Calculated properties

We ran GGA-PBEsol on Zn$_2$Hg$_2$CdTe$_5$ [R3m, No. 160] and found that its shear modulus (Hill average) is 16.47 GPa, its Young's modulus (Hill average) is 43.93 GPa, its elastic constant C11 is 65.47 GPa, its elastic constant C12 is 33.96 GPa, its elastic constant C13 is 28.98 GPa and its elastic constant C33 is 81.39 GPa.
When Cs2SrRuO6 [Fm-3m] is calculated with GGA-PBEsol, the shear modulus (Hill average) is 38.89 GPa, the Young's modulus (Hill average) is 99.70 GPa, the elastic constant C11 is 147.7 GPa, the elastic constant C12 is 40.32 GPa and the elastic constant C44 is 31.27 GPa.
We ran PET-OMAD-S (machine-learned potential) on SnZr$_2$ [I4/mmm, No. 139] and found that its shear modulus (Hill average) is 27.64 GPa, its Young's modulus (Hill average) is 76.03 GPa, its elastic constant C11 is 121.3 GPa, its elastic constant C12 is 119.0 GPa, its elastic constant C13 is 70.80 GPa and its elastic constant C33 is 153.9 GPa.
When NbHf$_2$C$_2$ [R-3m, No. 166] is calculated with PET-OMAD-S (machine-learned potential), the shear modulus (Hill average) is 118.3 GPa, the Young's modulus (Hill average) is 291.4 GPa, the elastic constant C11 is 351.7 GPa, the elastic constant C12 is 89.29 GPa, the elastic constant C13 is 99.05 GPa and the elastic constant C33 is 352.9 GPa.
We ran PET-OMat-S (machine-learned potential) on AlIrCoTi [Pmmm, No. 47] and found that its shear modulus (Hill average) is 80.41 GPa, its Young's modulus (Hill average) is 211.0 GPa, its Poisson's ratio (Hill average) is 0.312, its longitudinal speed of sound in a polycrystal is 5.454 km/s, its transverse speed of sound in a polycrystal is 2.849 km/s and its elastic Debye temperature is 396.9 K.
When NaKTeBr$_6$ [P312, No. 149] is calculated with PET-OMat-S (machine-learned potential), the shear modulus (Hill average) is 3.26 GPa, the Young's modulus (Hill average) is 8.68 GPa, the elastic constant C11 is 16.04 GPa, the elastic constant C12 is 8.74 GPa, the elastic constant C13 is 5.84 GPa and the elastic constant C33 is 8.91 GPa.
When AuHf$_4$C$_2$P [P-6m2, No. 187] is calculated with PET-OMat-S (machine-learned potential), the shear modulus (Hill average) is 86.33 GPa, the Young's modulus (Hill average) is 220.9 GPa, the elastic constant C11 is 273.6 GPa, the elastic constant C12 is 96.16 GPa, the elastic constant C13 is 117.0 GPa and the elastic constant C33 is 301.6 GPa.
We ran GGA-PBEsol on CdZn3SeTeS2 [Pmm2] and found that its shear modulus (Hill average) is 25.16 GPa, its Young's modulus (Hill average) is 66.55 GPa, its Poisson's ratio (Hill average) is 0.323, its longitudinal speed of sound in a polycrystal is 4.320 km/s and its transverse speed of sound in a polycrystal is 2.211 km/s.
We ran PET-OMat-S (machine-learned potential) on GaAlBi2 [I-42d] and found that its shear modulus (Hill average) is 20.86 GPa, its Young's modulus (Hill average) is 52.29 GPa, its elastic constant C11 is 54.22 GPa, its elastic constant C12 is 25.84 GPa, its elastic constant C13 is 25.86 GPa and its elastic constant C33 is 54.44 GPa.
When AlGa$_5$InSb$_7$ [R3m, No. 160] is calculated with GGA-PBEsol, the shear modulus (Hill average) is 27.59 GPa, the Young's modulus (Hill average) is 69.85 GPa, the elastic constant C11 is 89.98 GPa, the elastic constant C12 is 31.63 GPa, the elastic constant C13 is 26.80 GPa and the elastic constant C33 is 97.37 GPa.
When Cd$_6$S$_3$SeTe$_2$ [P3m1, No. 156] is calculated with PET-OMAD-S (machine-learned potential), the shear modulus (Hill average) is 15.14 GPa, the Young's modulus (Hill average) is 41.25 GPa, the elastic constant C11 is 70.54 GPa, the elastic constant C12 is 42.03 GPa, the elastic constant C13 is 35.65 GPa and the elastic constant C33 is 82.07 GPa.
We ran PET-OMat-S (machine-learned potential) on LaPdGa2Si [Imm2] and found that its shear modulus (Hill average) is 25.20 GPa, its Young's modulus (Hill average) is 69.20 GPa, its Poisson's ratio (Hill average) is 0.373, its longitudinal speed of sound in a polycrystal is 4.189 km/s, its transverse speed of sound in a polycrystal is 1.883 km/s and its elastic Debye temperature is 235.8 K.
We ran PET-OMAD-S+D3(BJ) (machine-learned potential) on Sn$_3$S$_3$Se$_2$Te [R3, No. 146] (remark: doubtful: it relaxed to a cell whose proportions differ from the given one's by over 8%) and found that its shear modulus (Hill average) is 19.80 GPa, its Young's modulus (Hill average) is 51.82 GPa, its elastic constant C11 is 107.0 GPa, its elastic constant C12 is 40.06 GPa, its elastic constant C13 is 32.93 GPa and its elastic constant C33 is 39.48 GPa.
We ran SevenNet-l3i5 (machine-learned potential) on Sc$_2$Sr$_2$Si$_2$O [I4/mmm, No. 139] and found that its shear modulus (Hill average) is 28.37 GPa, its Young's modulus (Hill average) is 72.88 GPa, its elastic constant C11 is 96.88 GPa, its elastic constant C12 is 66.63 GPa, its elastic constant C13 is 30.05 GPa and its elastic constant C33 is 76.63 GPa.
When ordered Ge$_{0.75}$Sn$_{0.25}$O$_2$ [C2/m, No. 12] is calculated with r²SCAN, the shear modulus (Hill average) is 130.3 GPa, the Young's modulus (Hill average) is 330.6 GPa, the Poisson's ratio (Hill average) is 0.268, the longitudinal speed of sound in a polycrystal is 8.001 km/s and the transverse speed of sound in a polycrystal is 4.504 km/s.
When rock-salt lanthanum monophosphide [Fm-3m, No. 225] is calculated with GGA-PBEsol, the shear modulus (Hill average) is 45.97 GPa, the Young's modulus (Hill average) is 115.2 GPa, the elastic constant C11 is 179.5 GPa, the elastic constant C12 is 26.82 GPa, the elastic constant C44 is 32.31 GPa and the highest zone-centre vibration of the computed cell is 222.1 cm⁻¹.
When LiMgPtAs [F-43m] is calculated with PET-MAD-S 1.6 (machine-learned potential), the shear modulus (Hill average) is 23.33 GPa, the Young's modulus (Hill average) is 63.92 GPa, the elastic constant C11 is 86.55 GPa, the elastic constant C12 is 79.32 GPa, the elastic constant C44 is 61.53 GPa and the Poisson's ratio (Hill average) is 0.370.
We ran PET-OMat-S (machine-learned potential) on HfRuSn [F-43m] and found that its shear modulus (Hill average) is 12.81 GPa, its Young's modulus (Hill average) is 37.17 GPa, its elastic constant C11 is 167.1 GPa, its elastic constant C12 is 105.3 GPa, its elastic constant C44 is 6.43 GPa and its Poisson's ratio (Hill average) is 0.451.
We ran GGA-PBEsol on CuHgInTe3 [Cm] and found that its shear modulus (Hill average) is 18.05 GPa, its Young's modulus (Hill average) is 48.06 GPa, its Poisson's ratio (Hill average) is 0.331, its longitudinal speed of sound in a polycrystal is 3.248 km/s, its transverse speed of sound in a polycrystal is 1.633 km/s and its elastic Debye temperature is 173.3 K.
When AlInBeSeS$_3$ [P1, No. 1] is calculated with GGA-PBEsol, the shear modulus (Hill average) is 27.59 GPa, the Young's modulus (Hill average) is 69.81 GPa, the highest zone-centre vibration of the computed cell is 538.8 cm⁻¹, the energy of mixing from BeInAlSe4 and BeInAlS4 in the I-4 structure is 3.206 meV/atom, the Poisson's ratio (Hill average) is 0.265 and the longitudinal speed of sound in a polycrystal is 4.873 km/s.
We ran EAM (force field) on Al$_3$CoTa$_2$ [R-3m, No. 166] (remark: doubtful: it relaxed to a cell whose proportions differ from the given one's by over 8%) and found that its shear modulus (Hill average) is 36.53 GPa, its Young's modulus (Hill average) is 99.96 GPa, its elastic constant C11 is 169.3 GPa, its elastic constant C12 is 99.46 GPa, its elastic constant C13 is 100.8 GPa and its elastic constant C33 is 201.1 GPa.
When HgCd$_3$S$_2$Se$_2$ [R3m, No. 160] is calculated with PET-MAD-S 1.6 (machine-learned potential), the shear modulus (Hill average) is 14.12 GPa, the Young's modulus (Hill average) is 38.81 GPa, the elastic constant C11 is 76.37 GPa, the elastic constant C12 is 42.02 GPa, the elastic constant C13 is 37.39 GPa and the elastic constant C33 is 79.19 GPa.
We ran PET-MAD-S 1.6 (machine-learned potential) on FrLaO2 [P63/mmc] and found that its shear modulus (Hill average) is 30.84 GPa, its Young's modulus (Hill average) is 81.36 GPa, its elastic constant C11 is 148.7 GPa, its elastic constant C12 is 61.88 GPa, its elastic constant C13 is 37.28 GPa and its elastic constant C33 is 115.2 GPa.
We ran PET-OMAD-S (machine-learned potential) on PbGe5 [P-4m2] and found that its shear modulus (Hill average) is 25.92 GPa, its Young's modulus (Hill average) is 66.91 GPa, its elastic constant C11 is 91.99 GPa, its elastic constant C12 is 26.23 GPa, its elastic constant C13 is 41.25 GPa and its elastic constant C33 is 77.96 GPa.